r2SCAN meta-GGA run on Y3Os4Ge13 (#223) finished: shortest Os–Ge distance = 2.49 Å, distance between nearest germanium atoms = 2.60 Å, shortest Y–Os distance = 3.19 Å
r2SCAN meta-GGA run on ScMgZr6 (#38) finished: distance between nearest zirconium atoms = 3.14 Å, shortest Sc–Mg distance = 3.16 Å
r2SCAN meta-GGA run on Co2ZrSi (#63) finished: shortest Co–Si distance = 2.33 Å, shortest Zr–Si distance = 2.75 Å
r2SCAN meta-GGA run on WRhP2 (#194) finished: shortest Rh–P distance = 2.41 Å, shortest W–P distance = 2.47 Å
r2SCAN meta-GGA run on RhPdAl (#107) finished: shortest Rh–Al distance = 2.50 Å, shortest Pd–Al distance = 2.59 Å
r2SCAN meta-GGA run on TiNiPd (#12) finished: shortest Ti–Ni distance = 2.43 Å, shortest Ti–Pd distance = 2.63 Å
r²SCAN+rVV10 run on CsKCdBr4 (#11) finished: shortest Cd–Br distance = 2.58 Å, shortest K–Br distance = 3.26 Å, shortest Cs–Br distance = 3.50 Å
r2SCAN meta-GGA run on Au6Zn2Ga (#12) finished: shortest Au–Ga distance = 2.61 Å, shortest Au–Zn distance = 2.71 Å
r2SCAN meta-GGA run on La2MgAu4Sn (#164) finished: shortest Mg–Au distance = 2.85 Å, shortest Au–Sn distance = 2.96 Å, shortest La–Au distance = 3.05 Å
r2SCAN meta-GGA run on HoAlTeO6 (P-31c) finished: shortest Al–O distance = 1.91 Å, shortest Te–O distance = 1.92 Å, shortest Ho–O distance = 2.28 Å
r2SCAN meta-GGA run on Na2Tl2PdO6 (#12) finished: shortest Pd–O distance = 2.00 Å, shortest Tl–O distance = 2.27 Å, shortest Na–O distance = 2.36 Å
r2SCAN meta-GGA run on Nb8PdSi2Sb4 (#121) finished: distance between nearest silicon atoms = 2.49 Å, shortest Nb–Si distance = 2.62 Å, shortest Pd–Sb distance = 2.64 Å
r2SCAN meta-GGA run on ordered CoSn0.5Ge0.5 (#14) finished: shortest Co–Ge distance = 2.32 Å, shortest Co–Sn distance = 2.57 Å
r2SCAN meta-GGA run on NdErO2(CN2) (#156) finished: shortest C–N distance = 1.23 Å, shortest Er–O distance = 2.22 Å, shortest Nd–O distance = 2.30 Å
r2SCAN meta-GGA run on Ba8RhPdAu2 (#10) finished: shortest Ba–Rh distance = 3.06 Å, shortest Ba–Pd distance = 3.17 Å, shortest Ba–Au distance = 3.26 Å
r2SCAN meta-GGA run on Y2MgTiN (#123) finished: shortest Ti–N distance = 2.03 Å, shortest Y–N distance = 2.51 Å, shortest Y–Mg distance = 3.23 Å
r²SCAN+U run on KCe2Br8 (P-1) finished: shortest Ce–Br distance = 2.92 Å, shortest K–Br distance = 3.41 Å
r²SCAN+rVV10 run on CdInBr3 (#62) finished: shortest Cd–Br distance = 2.69 Å, shortest In–Br distance = 3.22 Å
r²SCAN+rVV10 run on Rb2PbCl6 (#225) finished: shortest Pb–Cl distance = 2.53 Å, shortest Rb–Cl distance = 3.58 Å
r2SCAN meta-GGA run on YbAcS3 (#63) finished: shortest Yb–S distance = 2.62 Å, shortest Ac–S distance = 2.96 Å
r2SCAN meta-GGA run on ScZr9Al2 (P4/mmm) finished: distance between nearest zirconium atoms = 3.08 Å, shortest Zr–Al distance = 3.09 Å, shortest Sc–Zr distance = 3.14 Å
r2SCAN meta-GGA run on WB2 (#59) finished: distance between nearest boron atoms = 1.79 Å, shortest W–B distance = 2.27 Å
r2SCAN meta-GGA run on Mg5Si3 (I4/mcm) finished: distance between nearest silicon atoms = 2.34 Å, shortest Mg–Si distance = 2.67 Å
r²SCAN+U run on CdFeNpO6 (#102) finished: shortest Np–O distance = 2.01 Å, shortest Fe–O distance = 2.02 Å, shortest Cd–O distance = 2.21 Å
r²SCAN+rVV10 run on PaOI (R-3m) finished: shortest Pa–O distance = 2.31 Å, shortest Pa–I distance = 3.26 Å
r2SCAN meta-GGA run on SrCa3Ga2 (Pmc21) finished: shortest Ca–Ga distance = 3.05 Å, shortest Sr–Ga distance = 3.32 Å
r²SCAN+U run on KZnPuBr6 (P-31c) finished: shortest Zn–Br distance = 2.64 Å, shortest Pu–Br distance = 2.89 Å, shortest K–Br distance = 3.29 Å
r2SCAN meta-GGA run on RbNb3O8 (#59) finished: shortest Nb–O distance = 1.75 Å, shortest Rb–O distance = 2.79 Å
r2SCAN meta-GGA run on KAc4F13 (#82) finished: shortest Ac–F distance = 2.50 Å, distance between nearest fluorine atoms = 2.57 Å, shortest K–F distance = 2.61 Å
r2SCAN meta-GGA run on HfZn8 (#139) finished: distance between nearest zinc atoms = 2.61 Å, shortest Hf–Zn distance = 2.82 Å
r2SCAN meta-GGA run on CaMnGe2 (#11) finished: shortest Mn–Ge distance = 2.43 Å, distance between nearest germanium atoms = 2.50 Å, shortest Ca–Ge distance = 3.07 Å
r²SCAN+U run on CaMg14CrO16 (Pmmm) finished: shortest Cr–O distance = 2.01 Å, shortest Mg–O distance = 2.02 Å, shortest Ca–O distance = 2.14 Å